DFT results

According to DFT (r2SCAN), a neutral missing Au atom (next to 4 Ag and 8 Au) in Au2Ag [I4_1/amd] (24-atom cell) has a mean outward shift of the defect site's first shell of neighbours of -0.039 Å and a largest shift of a host atom of 0.085 Å.

According to DFT (r2SCAN), a neutral missing Ca atom in CaYPd6 [P4/mmm] (32-atom cell) has a mean outward shift of the defect site's first shell of neighbours of -0.086 Å and a largest shift of a host atom of 0.111 Å.

At the DFT (r2SCAN) level, a neutral missing Sn atom (5-fold site) in Ba2Mg4Sn3Bi [P-4m2] (30-atom cell) shows a mean outward shift of the defect site's first shell of neighbours of -0.030 Å and a largest shift of a host atom of 0.350 Å.

According to DFT (r2SCAN), a neutral missing Zn atom (site 3 of 4) in ordered Hf0.25Ti0.75Zn2 [P3m1] (36-atom cell) has a mean outward shift of the defect site's first shell of neighbours of -0.025 Å and a largest shift of a host atom of 0.127 Å.

According to DFT (r2SCAN), a neutral missing Mg atom (site 2 of 2) in Mg4Ta3MnN8 [R-3m] (32-atom cell) has a mean outward shift of the defect site's first shell of neighbours of 0.085 Å and a largest shift of a host atom of 0.178 Å.

At the DFT (r2SCAN) level, a neutral missing Se atom in LaPSe [Pnma] (24-atom cell) shows a mean outward shift of the defect site's first shell of neighbours of 0.060 Å and a largest shift of a host atom of 0.224 Å.

According to DFT (r2SCAN), a neutral missing Si atom (site 3 of 6) in SnSi6 [C2/m] (42-atom cell) has a mean outward shift of the defect site's first shell of neighbours of -0.581 Å and a largest shift of a host atom of 2.186 Å.

At the DFT (r2SCAN) level, a neutral missing Nb atom in Nb2Co2GaBi [I-42d] (24-atom cell) (remark: doubtful) shows a mean outward shift of the defect site's first shell of neighbours of -0.011 Å and a largest shift of a host atom of 0.107 Å.

According to DFT (r2SCAN), a neutral Sr-on-Cs antisite in Cs2SrMgBi2 [P-4m2] (24-atom cell) has a mean outward shift of the defect site's first shell of neighbours of -0.063 Å and a largest shift of a host atom of 0.187 Å.

According to DFT (r2SCAN), neutral Br on the Ca site in potassium calcium bromide [R-3] (30-atom cell) has a mean outward shift of the defect site's first shell of neighbours of 0.129 Å and a largest shift of a host atom of 0.201 Å.

According to DFT (r2SCAN), a neutral missing Ti atom in TiNbAlN [P-6m2] (32-atom cell) has a mean outward shift of the defect site's first shell of neighbours of 0.042 Å and a largest shift of a host atom of 0.068 Å.

According to DFT-PBEsol, a neutral missing Te atom (4-fold site) in CsUTiTe5 [Pmma] (32-atom cell) has a mean outward shift of the defect site's first shell of neighbours of 0.069 Å and a largest shift of a host atom of 0.200 Å.

According to DFT (r2SCAN), a neutral V-on-Au antisite in V2MoAu [P4/mmm] (32-atom cell) has a mean outward shift of the defect site's first shell of neighbours of -0.054 Å and a largest shift of a host atom of 0.085 Å.

According to DFT (r2SCAN), a neutral missing Pd atom (site 3 of 5) in Y3TaPd12 [P4/mmm] (32-atom cell) (remark: doubtful: the cell, or its vacuum, may be too small for this result) has a mean outward shift of the defect site's first shell of neighbours of -0.001 Å and a largest shift of a host atom of 0.031 Å.

At the DFT-PBEsol level, a neutral missing Al atom (site 4 of 4) in In2Al4PSb5 [P1] (24-atom cell) shows a mean outward shift of the defect site's first shell of neighbours of -0.220 Å and a largest shift of a host atom of 0.296 Å.

According to DFT-PBEsol, a neutral La vacancy (14-fold site) in Mg3La4Ag [P4/mmm] (32-atom cell) has a mean outward shift of the defect site's first shell of neighbours of -0.095 Å and a largest shift of a host atom of 1.089 Å.

At the DFT (r2SCAN) level, a neutral missing Ni atom in ScNiAlO4 [Imma] (28-atom cell) (remark: not the ground state) shows a mean outward shift of the defect site's first shell of neighbours of 0.168 Å and a largest shift of a host atom of 0.215 Å.

At the DFT (r2SCAN) level, neutral Hg on the Mn site in HgMnO3 [R-3] (40-atom cell) shows a mean outward shift of the defect site's first shell of neighbours of 0.262 Å and a largest shift of a host atom of 0.403 Å.

According to DFT (r2SCAN), a neutral missing Pd atom (site 4 of 7) in Pd14CuBi [Amm2] (32-atom cell) has a mean outward shift of the defect site's first shell of neighbours of -0.029 Å and a largest shift of a host atom of 0.088 Å.

According to DFT (r2SCAN), a neutral missing Ga atom (site 1 of 3) in Ga3Al3P4As2 [P3m1] (48-atom cell) has a mean outward shift of the defect site's first shell of neighbours of 0.004 Å and a largest shift of a host atom of 0.044 Å.

According to DFT (r2SCAN), a neutral Ge-on-Si antisite (site 4 of 5) in GeSi11 [P31m] (36-atom cell) has a mean outward shift of the defect site's first shell of neighbours of 0.032 Å and a largest shift of a host atom of 0.036 Å.

At the r²SCAN+D3(BJ) level, a neutral missing S atom (site 3 of 4) in Ta2NbWS8 [P-6m2] (36-atom cell) shows a mean outward shift of the defect site's first shell of neighbours of 0.202 Å and a largest shift of a host atom of 0.554 Å.

At the DFT (r2SCAN) level, a neutral Ge vacancy in RhAl6Ge2 [P31m] (54-atom cell) shows a mean outward shift of the defect site's first shell of neighbours of -0.266 Å and a largest shift of a host atom of 0.378 Å.

At the DFT (r2SCAN) level, a neutral missing Ge atom (site 1 of 4) in ordered Ge0.875Si0.125 [P-4m2] (32-atom cell) shows a mean outward shift of the defect site's first shell of neighbours of -0.219 Å and a largest shift of a host atom of 0.315 Å.